Relaxed structures from a DFT study of these cases:
- interstitial P in Mo3Si (Pm-3n)
- a neutral Mo vacancy in Mo3Si (Pm-3n)
- P trapped at a vacancy of Mo in Mo3Si (Pm-3n)
- a neutral Si vacancy in Mo3Si (Pm-3n)
- P trapped at a vacancy of Si in Mo3Si (Pm-3n)
- P migration by the interstitial mechanism in Mo3Si (Pm-3n)

They can include metastable forms, forms that only their symmetry keeps from distorting, and reference structures, such as a clean host or a free molecule. Many lattices were held, and may come from another functional. Learned potentials proposed many of the starting structures, and made any amorphous part.

A supercell (96 Mo, 1 P and 32 Si atoms), relaxed in r2SCAN:
129
Lattice="9.778 0 9.778 0 9.778 9.778 0 -9.778 9.778" pbc="T T T"
Mo 1.244 0.103 2.405
Mo 0.005 -2.418 3.665
Si 0.011 -4.879 4.892
Mo 2.444 -1.231 4.886
Si 0.004 0.009 4.879
Mo 2.461 1.188 5.014
Mo 1.233 -4.884 7.326
Si 2.442 -2.445 7.331
Mo 1.214 -0.009 7.348
Mo 6.1 -0.01 7.323
Mo 1.214 4.898 7.348
Mo 3.663 -0.015 7.352
Si 2.424 2.444 7.377
Mo 4.892 -2.448 8.549
Mo 0.014 -7.334 8.569
Mo 0.001 2.444 8.561
Mo 4.825 2.444 8.556
Mo 2.594 -6.05 9.59
Mo 7.184 1.192 9.724
Mo 2.447 -3.65 9.768
Mo 2.429 -1.222 9.788
Mo 7.314 -1.233 9.771
Si 4.835 -0.019 9.787
Si 9.741 -0.003 9.751
Mo 2.419 1.216 9.783
Mo 2.42 3.672 9.783
Si 4.835 4.908 9.787
Mo 2.429 6.11 9.788
Mo 4.883 -2.455 10.995
Mo 0.005 2.445 11.011
Mo 4.827 2.445 10.994
P 1.477 -7.339 11.179
Mo 1.244 -4.995 12.184
Mo 3.702 -4.872 12.224
Mo 6.142 -4.883 12.235
Si 2.431 -2.482 12.218
Si 7.33 -2.442 12.223
Mo 1.22 -0.015 12.226
Mo 3.642 -0.013 12.231
Mo 6.082 -0.024 12.223
Mo 8.518 -0.004 12.226
Si 2.418 2.445 12.229
Mo 1.22 4.903 12.226
Mo 3.642 4.902 12.231
Mo 6.082 4.913 12.222
Si 2.431 7.37 12.218
Si 7.119 2.444 12.345
Si 2.856 -7.33 12.721
Mo 0.005 -2.471 13.443
Mo 4.888 -2.45 13.441
Mo 4.888 7.339 13.441
Mo 5.086 -7.334 13.5
Mo 0.002 2.445 13.459
Mo 4.831 2.445 13.453
Mo 9.762 2.444 13.453
Mo 7.375 -6.105 14.69
Si 0.004 -4.898 14.657
Si 4.908 -4.887 14.679
Mo 2.445 -3.658 14.664
Mo 7.342 -3.668 14.669
Mo 2.44 -1.227 14.653
Mo 7.333 -1.228 14.673
Si 0.011 -0.01 14.67
Si 4.89 -0.004 14.656
Mo 2.438 1.215 14.67
Mo 7.335 1.211 14.681
Mo 2.438 3.674 14.67
Mo 7.335 3.678 14.681
Si 4.89 4.893 14.657
Mo 2.44 6.116 14.653
Mo 7.333 6.117 14.673
Mo 2.461 -6.077 14.793
Mo 4.913 -7.333 15.927
Mo 4.892 -2.45 15.884
Mo 9.777 -2.441 15.89
Mo 0.01 2.444 15.911
Mo 4.904 2.444 15.884
Mo 9.77 2.445 15.892
Mo 4.891 7.339 15.884
Si 7.341 -7.333 17.126
Mo 3.663 -4.874 17.13
Mo 6.1 -4.879 17.101
Mo 8.553 -4.887 17.11
Si 2.442 -2.444 17.108
Si 7.335 -2.445 17.11
Mo 1.233 -0.006 17.104
Mo 3.693 -0.021 17.069
Mo 6.121 -0.009 17.106
Mo 8.564 -0.005 17.108
Si 2.467 2.445 17.053
Si 7.358 2.445 17.112
Mo 3.693 4.91 17.07
Mo 6.12 4.898 17.106
Mo 8.563 4.894 17.108
Si 7.335 7.335 17.111
Mo 9.776 -2.451 18.332
Mo 4.892 -2.441 18.327
Mo 4.965 2.445 18.312
Mo 9.776 7.34 18.332
Mo 2.596 1.16 19.365
Mo 7.183 -6.08 19.502
Si 9.741 -4.886 19.529
Mo 7.314 -3.656 19.549
Mo 2.448 -1.24 19.546
Mo 7.343 -1.22 19.554
Si 4.931 -0.006 19.554
Si 9.775 -0.009 19.565
Mo 7.355 1.218 19.553
Mo 7.355 3.671 19.553
Si 4.93 4.894 19.554
Si 9.775 4.898 19.566
Mo 7.343 6.109 19.554
Mo 9.104 -7.331 20.771
Mo 9.772 -2.474 20.781
Mo 4.883 -2.434 20.772
Mo 4.966 2.444 20.773
Mo 9.772 7.362 20.781
Mo 8.518 -4.884 22.004
Si 7.33 -2.447 22.001
Mo 3.701 -0.016 22.001
Mo 6.142 -0.006 22.013
Mo 8.57 -0.014 22.007
Si 7.391 2.444 21.986
Mo 8.57 4.903 22.007
Mo 7.342 -1.221 24.447
Si 4.907 -0.002 24.457
Mo 7.375 1.216 24.468
Mo 9.777 -2.448 25.667
Mo 8.553 -0.002 26.887

A supercell (96 Mo, 1 P and 32 Si atoms), relaxed in r2SCAN:
129
Lattice="9.778 0 9.778 0 9.778 9.778 0 -9.778 9.778" pbc="T T T"
Mo 1.316 -0.014 2.201
P 0.617 0.635 4.273
Mo 2.435 -1.205 4.87
Mo 2.696 1.323 4.901
Mo 0.022 2.45 6.092
Mo 0.004 -2.673 6.192
Mo 1.228 -4.923 7.342
Si 2.444 -2.45 7.329
Mo 3.668 -0.003 7.34
Mo 6.112 -0.003 7.338
Si 2.451 2.435 7.337
Mo 1.221 4.873 7.328
Mo 1.22 -0.032 7.389
Mo 0.005 -7.348 8.532
Mo 0.003 2.44 8.544
Mo 4.89 -2.444 8.556
Mo 4.891 2.445 8.557
Mo 2.454 -6.107 9.761
Si 0 -4.887 9.778
Mo 2.454 -3.66 9.772
Mo 2.448 -1.221 9.774
Mo 7.337 -1.228 9.788
Si 0.021 0.004 9.824
Si 4.895 0 9.782
Mo 2.45 1.226 9.776
Mo 7.337 1.221 9.793
Mo 2.446 3.663 9.777
Si 0 4.884 9.772
Si 4.883 4.884 9.783
Mo 2.445 6.109 9.776
Mo 0.009 -7.304 10.938
Mo 4.892 -2.444 11.002
Mo 0.005 2.446 10.992
Mo 4.89 2.444 11.003
Si 2.493 -7.283 12.17
Mo 3.673 -4.873 12.21
Mo 6.117 -4.884 12.213
Mo 1.228 -4.833 12.199
Si 2.444 -2.421 12.215
Si 7.33 -2.44 12.222
Mo 1.228 0.005 12.224
Mo 3.673 0.006 12.219
Mo 6.122 0.004 12.227
Mo 8.576 0.022 12.224
Si 2.445 2.444 12.22
Si 7.329 2.452 12.229
Mo 1.226 4.886 12.213
Mo 3.664 4.89 12.221
Mo 6.109 4.891 12.22
Si 2.435 7.331 12.215
Mo 9.762 2.705 13.346
Mo 4.941 -7.31 13.435
Mo 4.857 -2.454 13.439
Mo 9.745 -2.511 13.444
Mo 0.005 2.44 13.435
Mo 4.89 2.453 13.441
Mo 4.871 7.338 13.445
Si 0.006 4.835 14.644
Mo 7.351 -6.132 14.669
Mo 2.478 -6.048 14.658
Si 4.892 -4.889 14.665
Mo 7.306 -3.72 14.675
Mo 2.428 -3.642 14.661
Mo 7.114 -1.305 14.664
Mo 2.441 -1.212 14.666
Si 0.001 0.001 14.665
Si 4.843 0.023 14.662
Mo 2.441 1.23 14.661
Mo 7.28 1.223 14.694
Mo 2.451 3.671 14.661
Mo 7.329 3.667 14.67
Si 4.885 4.894 14.666
Mo 2.437 6.122 14.661
Mo 7.324 6.114 14.669
Si 4.926 9.747 14.672
Si 9.259 -0.539 15.187
Mo 4.934 -7.321 15.902
Mo 4.841 -2.467 15.9
Mo 0.001 2.437 15.88
Mo 4.894 2.447 15.887
Mo 4.878 7.334 15.892
Si 7.34 -7.355 17.122
Mo 3.664 -4.895 17.117
Mo 6.108 -4.899 17.123
Mo 8.547 -4.941 17.132
Si 2.424 -2.455 17.105
Si 7.304 -2.476 17.143
Mo 1.216 -0.002 17.109
Mo 3.648 -0.004 17.095
Mo 6.059 -0.01 17.137
Si 2.451 2.442 17.089
Si 7.339 2.442 17.115
Mo 3.664 4.891 17.11
Mo 6.11 4.89 17.111
Mo 8.552 4.88 17.109
Si 7.329 7.33 17.115
Mo 8.477 0.003 17.323
Mo 4.88 -2.456 18.337
Mo 4.894 2.454 18.327
Mo 9.775 7.327 18.332
Mo 9.769 -2.471 18.385
Mo 2.457 -1.239 19.513
Mo 2.468 1.228 19.505
Si 4.895 4.894 19.549
Mo 7.326 -6.116 19.56
Mo 7.323 -3.669 19.564
Mo 7.313 -1.232 19.601
Si 4.889 0 19.552
Mo 7.324 1.23 19.587
Mo 7.336 3.664 19.551
Mo 7.333 6.11 19.554
Mo 4.883 -2.453 20.78
Mo 9.774 -2.428 20.796
Mo 4.904 2.455 20.77
Mo 9.776 7.326 20.777
Mo 8.541 -4.843 21.986
Si 7.322 -2.437 22.019
Mo 3.728 0.01 21.968
Mo 6.133 0.005 22.015
Mo 8.565 0.001 22.003
Si 7.356 2.45 21.999
Mo 8.558 4.89 21.997
Mo 9.776 -2.44 23.227
Mo 7.336 1.216 24.446
Si 9.772 -4.843 24.474
Mo 7.335 -1.226 24.452
Mo 9.77 -2.44 25.67
Mo 8.553 -0.008 26.887
Si 9.75 -0.005 29.293

A supercell (96 Mo, 1 P and 32 Si atoms), relaxed in r2SCAN:
129
Lattice="9.778 0 9.778 0 9.778 9.778 0 -9.778 9.778" pbc="T T T"
Mo 1.212 -0.001 2.454
Mo 2.447 -1.203 4.876
Mo 2.443 1.222 4.929
Mo 1.256 -4.623 7.027
Si 2.475 -2.374 7.34
Mo 1.208 0.007 7.332
Mo 3.655 0.001 7.337
Mo 6.091 -0.018 7.327
Mo 1.225 4.89 7.332
Si 2.43 2.455 7.352
Mo 4.897 -2.443 8.544
Mo 4.862 2.429 8.567
Mo 1.584 -6.134 8.884
Mo 2.492 -3.758 9.755
Mo 2.44 -1.27 9.787
Mo 7.321 -1.241 9.781
Si 0.005 -0.006 9.776
Si 4.845 -0.026 9.781
Mo 2.43 1.204 9.775
Mo 7.228 1.172 9.803
Mo 2.438 3.665 9.774
Si 0.018 4.878 9.766
Si 4.862 4.89 9.763
Mo 2.442 6.126 9.763
Si 0.004 9.707 9.81
P 3.14 -6.108 10.481
Mo 0.003 -2.441 10.992
Mo 4.899 -2.446 11.009
Mo 4.853 2.437 11.003
Mo 0.004 7.331 10.989
Mo 1.227 -4.923 12.189
Si 2.442 -2.473 12.211
Si 7.335 -2.442 12.226
Mo 1.219 -0.022 12.216
Mo 3.655 -0.017 12.219
Mo 6.09 -0.006 12.232
Mo 8.531 -0.005 12.229
Si 2.429 2.445 12.193
Si 7.3 2.438 12.227
Mo 1.232 4.905 12.197
Mo 3.671 4.9 12.187
Mo 6.1 4.894 12.212
Si 2.446 7.358 12.179
Mo 6.153 -4.882 12.255
Si 2.401 -7.421 12.364
Mo 3.724 -4.849 12.351
Mo 0.006 -2.462 13.439
Mo 9.769 -2.426 13.426
Mo 4.878 2.44 13.431
Mo 4.898 7.343 13.428
Mo 4.922 -7.341 13.485
Mo 4.897 -2.434 13.458
Mo 0.018 2.439 13.473
Mo 9.759 2.45 13.455
Mo 2.439 1.215 14.611
Mo 2.449 3.707 14.588
Si 4.893 4.894 14.632
Mo 2.469 6.16 14.564
Mo 2.446 -6.102 14.69
Mo 7.343 -6.111 14.678
Si 0.015 -4.896 14.656
Si 4.917 -4.883 14.72
Mo 2.445 -3.662 14.687
Mo 7.34 -3.654 14.679
Mo 2.442 -1.225 14.659
Mo 7.318 -1.208 14.671
Si 0 0.001 14.669
Si 4.877 0.007 14.674
Si 9.767 0.03 14.662
Mo 7.324 1.227 14.673
Mo 7.33 3.667 14.662
Mo 7.336 6.106 14.656
Si 4.893 9.775 14.669
Mo 9.75 -2.364 15.85
Mo 4.871 -7.338 15.907
Mo 0.001 -2.465 15.876
Mo 4.894 -2.435 15.896
Mo 9.77 2.448 15.897
Mo 0.017 2.471 15.945
Mo 4.915 2.463 15.872
Mo 4.894 7.34 15.867
Si 2.54 2.32 16.882
Mo 3.683 4.946 17.014
Si 7.25 -7.337 17.074
Mo 3.671 -4.878 17.112
Mo 6.135 -4.884 17.127
Mo 8.605 -4.915 17.126
Si 2.441 -2.439 17.119
Si 7.336 -2.446 17.111
Mo 1.187 -0.026 17.102
Mo 3.658 -0.008 17.112
Mo 6.106 0.019 17.12
Mo 8.541 0.023 17.112
Si 7.319 2.454 17.128
Mo 6.122 4.883 17.095
Mo 8.564 4.886 17.106
Si 7.327 7.304 17.101
Mo 4.884 -2.425 18.334
Mo 9.769 -2.417 18.301
Mo 9.775 2.443 18.339
Mo 4.833 2.487 18.339
Mo 9.775 7.327 18.322
Mo 9.454 -7.594 18.378
Si 5.023 4.98 19.513
Mo 7.259 -6.147 19.56
Si 9.581 -4.775 19.639
Mo 7.284 -3.662 19.55
Mo 2.451 -1.176 19.554
Mo 7.326 -1.22 19.553
Si 4.874 0.027 19.552
Mo 7.349 1.217 19.556
Mo 2.42 1.302 19.609
Mo 7.351 3.656 19.558
Mo 7.371 6.109 19.555
Mo 9.684 -7.386 20.792
Mo 4.885 -2.426 20.77
Mo 5.011 2.406 20.835
Mo 9.777 2.436 20.783
Mo 8.544 -4.907 22.019
Si 7.34 -2.451 21.988
Mo 3.677 0 22.012
Mo 6.128 -0.009 22.008
Mo 8.562 -0.009 22.006
Si 7.386 2.439 22.03
Mo 8.573 4.895 21.986
Mo 7.337 -1.235 24.43
Si 9.744 4.89 24.365
Mo 7.347 1.208 24.45
Mo 8.513 -0.078 26.864

A supercell (96 Mo, 1 P and 32 Si atoms), relaxed in r2SCAN:
129
Lattice="9.778 0 9.778 0 9.778 9.778 0 -9.778 9.778" pbc="T T T"
Mo 1.321 -0.197 2.541
Mo 0.043 2.442 3.618
Mo 2.462 -1.25 4.923
Si 0.002 -0.004 4.872
Mo 2.47 1.202 4.907
Si 0.005 4.881 4.907
Mo 0.007 2.433 6.078
Mo 1.214 -4.901 7.339
Mo 1.222 0.001 7.322
Mo 3.661 -0.006 7.34
Mo 6.101 0 7.335
Si 2.422 2.438 7.324
Mo 1.212 4.882 7.324
Si 2.436 -2.458 7.352
Mo 4.827 2.439 8.53
Mo 0.001 7.282 8.545
Mo 0.003 -7.379 8.604
Mo 4.881 -2.454 8.565
Si 0.021 -4.707 9.685
Mo 7.259 1.239 9.742
Mo 2.36 -6.144 9.836
Si 4.866 -4.913 9.79
Mo 2.449 -3.675 9.798
Mo 2.44 -1.221 9.776
Mo 7.316 -1.22 9.773
Si 0.001 0.02 9.778
Si 4.868 0.001 9.78
Mo 2.426 1.214 9.772
Mo 2.426 3.653 9.765
Si 4.824 4.919 9.771
Mo 2.43 6.082 9.77
P 0.86 -8.198 10.999
Mo 4.892 -2.447 11
Mo 4.841 2.454 10.978
Mo 0.006 7.303 11.005
Mo 3.664 -4.872 12.227
Mo 6.115 -4.882 12.22
Si 2.443 -2.424 12.22
Si 7.357 -2.422 12.209
Mo 1.23 0.019 12.227
Mo 3.666 0.004 12.224
Mo 6.119 -0.004 12.202
Mo 8.589 0.084 12.164
Si 2.425 2.444 12.221
Mo 1.212 4.878 12.234
Mo 3.658 4.874 12.23
Mo 6.092 4.911 12.237
Si 2.479 7.254 12.234
Si 2.61 -7.278 12.339
Mo 1.206 -4.814 12.258
Si 7.153 2.424 12.314
Mo 4.898 -2.437 13.435
Mo 4.846 2.452 13.45
Mo 4.94 -7.335 13.454
Mo 9.776 -2.478 13.453
Mo 0.005 -2.382 13.47
Mo 4.891 7.327 13.46
Si 4.887 -4.883 14.647
Mo 7.335 -3.661 14.65
Mo 7.348 -1.218 14.64
Si 4.903 0.009 14.648
Mo 2.452 -6.111 14.677
Mo 7.336 -6.105 14.67
Si 9.773 -4.904 14.679
Mo 2.444 -3.657 14.665
Mo 2.451 -1.217 14.659
Si 0.006 0.023 14.676
Mo 2.443 1.222 14.677
Mo 7.346 1.231 14.661
Mo 2.438 3.659 14.684
Mo 7.326 3.699 14.678
Si 4.882 4.889 14.683
Mo 2.449 6.094 14.688
Mo 7.316 6.144 14.718
Si 4.901 9.773 14.682
Mo 4.887 -7.335 15.886
Mo 0.001 -2.443 15.892
Mo 4.894 -2.439 15.873
Mo 9.776 -2.448 15.89
Mo 0.011 2.438 15.922
Mo 4.892 2.446 15.888
Mo 4.883 7.329 15.905
Si 7.342 -7.338 17.092
Mo 3.651 -4.889 17.095
Mo 6.079 -4.872 17.06
Mo 8.524 -4.882 17.099
Si 2.45 -2.457 17.096
Si 7.333 -2.438 17.095
Mo 1.243 -0.026 17.092
Mo 3.694 -0.018 17.076
Mo 6.128 -0.004 17.089
Mo 8.564 0.007 17.094
Si 2.448 2.443 17.127
Si 7.348 2.449 17.099
Mo 3.663 4.875 17.138
Mo 6.106 4.888 17.128
Mo 8.55 4.886 17.108
Si 7.327 7.336 17.131
Mo 4.895 -2.447 18.318
Mo 9.771 -2.401 18.328
Mo 4.921 2.446 18.324
Mo 9.775 2.448 18.319
Mo 7.117 -6.075 19.425
Si 9.722 9.611 19.438
Mo 7.312 -3.647 19.541
Mo 2.492 -1.285 19.537
Mo 7.348 -1.213 19.547
Si 4.968 -0.034 19.544
Mo 2.641 1.123 19.459
Mo 7.345 1.233 19.544
Mo 7.339 3.671 19.553
Si 9.766 4.868 19.562
Mo 7.326 6.108 19.558
Mo 9.127 -6.681 20.777
Mo 4.892 -2.447 20.778
Mo 9.769 -2.396 20.799
Mo 4.92 2.439 20.773
Mo 9.777 2.446 20.778
Si 7.304 -2.38 22.006
Mo 3.729 -0.047 22.019
Mo 6.14 0.014 22.007
Mo 8.57 0.019 22.013
Si 7.354 2.456 21.993
Mo 8.551 4.884 22.003
Mo 8.519 -4.673 22.131
Mo 9.775 2.448 23.236
Mo 7.333 -1.207 24.461
Mo 7.341 1.232 24.453
Mo 8.555 -0.008 26.878

A supercell (95 Mo, 1 P and 32 Si atoms), relaxed in r2SCAN:
128
Lattice="9.778 0 9.778 0 9.778 9.778 0 -9.778 9.778" pbc="T T T"
P 1.223 -0.575 2.425
Mo 0.013 -2.48 3.679
Mo 2.432 -1.222 4.895
Si 0.012 0.035 4.898
Si 4.856 -0.003 4.864
Mo 2.444 1.24 4.925
Mo 0.01 -2.446 6.122
Mo 0.001 2.455 6.121
Mo 1.222 -4.887 7.333
Si 2.446 -2.443 7.338
Mo 1.23 0.002 7.349
Mo 3.669 -0.002 7.348
Mo 6.116 0 7.329
Si 2.442 2.448 7.34
Mo 1.222 4.891 7.334
Mo 0 -7.322 8.546
Mo 0.01 7.331 8.544
Mo 4.895 -2.441 8.56
Mo 4.891 2.441 8.558
Si 0.007 -9.742 9.764
Mo 2.438 -6.096 9.775
Si 4.887 -4.892 9.78
Mo 2.448 -3.66 9.78
Mo 2.451 -1.221 9.782
Mo 7.356 -1.222 9.782
Si 4.909 -0.004 9.791
Mo 2.449 1.216 9.781
Mo 7.346 1.229 9.776
Mo 2.449 3.659 9.784
Si 0 4.878 9.775
Si 4.889 4.887 9.777
Mo 2.444 6.096 9.764
Mo 4.905 -2.447 11.004
Mo 4.904 2.436 11.002
Mo 0.01 7.296 10.986
Si 2.392 -7.362 12.223
Mo 1.218 -4.873 12.223
Mo 3.662 -4.9 12.223
Mo 6.107 -4.884 12.222
Si 2.454 -2.437 12.222
Si 7.368 -2.42 12.222
Mo 1.22 -0.002 12.223
Mo 3.696 -0.004 12.222
Mo 6.17 0.001 12.222
Mo 8.731 0.02 12.224
Si 2.451 2.416 12.223
Si 7.356 2.429 12.222
Mo 1.216 4.849 12.223
Mo 3.679 4.845 12.223
Mo 6.117 4.882 12.223
Si 2.52 7.19 12.225
Mo 4.862 -7.34 13.448
Mo 4.905 -2.447 13.441
Mo 4.904 2.436 13.443
Mo 9.766 2.489 13.448
Mo 4.886 7.33 13.449
Mo 2.437 -6.096 14.67
Mo 7.329 -6.112 14.664
Si 4.888 -4.892 14.665
Mo 2.448 -3.66 14.665
Mo 7.335 -3.673 14.667
Mo 2.45 -1.221 14.663
Mo 7.358 -1.222 14.663
Si 4.909 -0.004 14.654
Mo 2.449 1.216 14.664
Mo 7.347 1.229 14.669
Mo 2.448 3.659 14.662
Mo 7.331 3.676 14.668
Si 0 4.88 14.67
Si 4.889 4.886 14.669
Mo 2.445 6.096 14.681
Mo 7.33 6.114 14.667
Mo 4.888 -7.336 15.891
Mo 4.895 -2.441 15.885
Mo 4.891 2.441 15.887
Mo 4.883 7.335 15.895
Si 7.333 -7.33 17.111
Mo 3.666 -4.89 17.109
Mo 6.111 -4.889 17.111
Mo 8.555 -4.887 17.107
Si 2.446 -2.443 17.107
Si 7.334 -2.443 17.11
Mo 1.23 0.003 17.095
Mo 3.669 -0.002 17.099
Mo 6.116 0 17.116
Mo 8.554 0.003 17.111
Si 2.442 2.447 17.106
Si 7.333 2.448 17.112
Mo 3.666 4.887 17.114
Mo 6.111 4.888 17.112
Mo 8.555 4.891 17.115
Si 7.334 7.335 17.112
Mo 4.882 -2.443 18.328
Mo 9.776 -2.437 18.34
Mo 4.888 2.442 18.332
Mo 9.773 2.439 18.34
Mo 2.442 1.24 19.521
Mo 7.331 -6.101 19.554
Si 9.776 -4.877 19.553
Mo 7.33 -3.663 19.556
Mo 2.43 -1.222 19.553
Mo 7.32 -1.218 19.555
Si 4.855 -0.003 19.581
Si 9.769 -0.001 19.566
Mo 7.315 1.219 19.557
Mo 7.329 3.665 19.559
Mo 7.335 6.105 19.556
Mo 9.765 -7.288 20.775
Mo 4.886 -2.447 20.775
Mo 9.774 -2.437 20.781
Mo 4.861 2.438 20.775
Mo 9.77 2.435 20.78
Mo 8.555 -4.862 22.001
Si 7.322 -2.429 22.001
Mo 3.481 0.03 22.001
Mo 6.046 -0.002 22
Mo 8.523 0 22
Si 7.306 2.428 22
Mo 8.548 4.867 22.001
Mo 9.775 -2.437 23.221
Mo 9.771 2.435 23.22
Si 9.776 -4.877 24.448
Mo 7.32 -1.218 24.446
Si 9.769 -0.001 24.434
Mo 7.315 1.219 24.444
Mo 9.775 -2.437 25.661
Mo 9.774 2.439 25.661
Mo 8.553 0.003 26.888

A supercell (95 Mo, 1 P and 32 Si atoms), relaxed in r2SCAN:
128
Lattice="9.778 0 9.778 0 9.778 9.778 0 -9.778 9.778" pbc="T T T"
P 1.219 -0.486 2.752
Mo 0.008 -2.491 3.684
Mo 2.426 -1.23 4.913
Si 4.848 -0.005 4.862
Mo 2.431 1.239 4.913
Mo 0.003 -2.452 6.127
Mo 1.222 -4.887 7.333
Si 2.446 -2.445 7.344
Mo 3.67 -0.001 7.349
Mo 6.116 -0.001 7.33
Si 2.442 2.446 7.337
Mo 1.222 4.891 7.334
Mo 1.229 0.004 7.358
Mo 0.002 -7.326 8.546
Mo 0.013 7.335 8.547
Mo 4.897 -2.44 8.562
Mo 4.891 2.44 8.558
Si 0.036 -9.752 9.789
Mo 2.439 -6.098 9.775
Si 4.889 -4.89 9.779
Mo 2.449 -3.661 9.782
Mo 2.452 -1.22 9.784
Mo 7.363 -1.221 9.787
Si 4.912 -0.003 9.793
Mo 2.449 1.218 9.782
Mo 7.353 1.228 9.78
Mo 2.447 3.661 9.783
Si 0.002 4.888 9.779
Si 4.889 4.887 9.775
Mo 2.446 6.099 9.765
Mo 4.907 -2.446 11.005
Mo 4.904 2.439 11.002
Mo 0.021 7.318 10.992
Si 2.397 -7.36 12.21
Mo 1.217 -4.872 12.222
Mo 3.662 -4.899 12.222
Mo 6.108 -4.884 12.223
Si 2.454 -2.437 12.223
Si 7.37 -2.419 12.227
Mo 1.221 -0.001 12.223
Mo 3.696 -0.002 12.223
Mo 6.172 0.002 12.225
Mo 8.734 0.019 12.21
Si 2.451 2.422 12.222
Si 7.356 2.43 12.224
Mo 1.217 4.857 12.221
Mo 3.674 4.859 12.221
Mo 6.114 4.884 12.222
Si 2.498 7.232 12.195
Mo 4.859 -7.343 13.446
Mo 4.904 -2.447 13.441
Mo 4.903 2.441 13.443
Mo 9.765 2.495 13.446
Mo 4.879 7.333 13.446
Mo 2.435 -6.097 14.668
Mo 7.326 -6.114 14.665
Si 4.886 -4.893 14.665
Mo 2.448 -3.66 14.663
Mo 7.333 -3.675 14.67
Mo 2.449 -1.22 14.661
Mo 7.35 -1.222 14.667
Si 4.905 -0.002 14.652
Si 9.754 0.035 14.722
Mo 2.448 1.218 14.662
Mo 7.342 1.23 14.67
Mo 2.448 3.66 14.661
Mo 7.331 3.679 14.67
Si 4.889 4.889 14.668
Mo 2.442 6.094 14.679
Mo 7.329 6.115 14.666
Mo 4.885 -7.338 15.89
Mo 4.894 -2.441 15.884
Mo 4.892 2.444 15.886
Mo 9.777 2.457 15.899
Mo 4.885 7.334 15.895
Si 7.333 -7.332 17.113
Mo 3.666 -4.892 17.108
Mo 6.111 -4.891 17.111
Mo 8.554 -4.89 17.11
Si 2.446 -2.446 17.101
Si 7.333 -2.445 17.112
Mo 1.23 0.002 17.095
Mo 3.668 0 17.091
Mo 6.114 0.001 17.115
Mo 8.549 0.003 17.127
Si 2.443 2.448 17.104
Si 7.333 2.449 17.114
Mo 3.667 4.89 17.114
Mo 6.111 4.89 17.114
Mo 8.555 4.893 17.117
Si 7.336 7.336 17.115
Mo 4.888 -2.444 18.326
Mo 9.775 -2.437 18.343
Mo 4.89 2.445 18.331
Mo 9.774 2.441 18.341
Mo 2.453 -1.221 19.517
Mo 2.45 1.232 19.515
Mo 7.33 -6.103 19.555
Si 9.777 -4.88 19.554
Mo 7.331 -3.665 19.557
Mo 7.32 -1.218 19.558
Si 4.863 -0.001 19.577
Si 9.77 0.001 19.573
Mo 7.317 1.221 19.56
Mo 7.332 3.668 19.56
Mo 7.339 6.109 19.561
Mo 9.769 -7.292 20.773
Mo 4.883 -2.447 20.771
Mo 9.774 -2.436 20.782
Mo 4.864 2.441 20.774
Mo 9.772 2.438 20.781
Mo 8.553 -4.862 22.001
Si 7.318 -2.429 22.002
Mo 3.478 0.021 21.987
Mo 6.048 -0.002 22.001
Mo 8.522 0 22.002
Si 7.307 2.429 22.003
Mo 8.549 4.869 22.001
Mo 9.774 -2.437 23.221
Mo 9.77 2.437 23.22
Si 9.775 -4.875 24.449
Mo 7.318 -1.217 24.448
Si 9.768 0 24.436
Mo 7.312 1.218 24.447
Si 9.775 4.874 24.45
Mo 9.774 -2.437 25.661
Mo 9.773 2.438 25.661
Mo 8.556 0.003 26.898
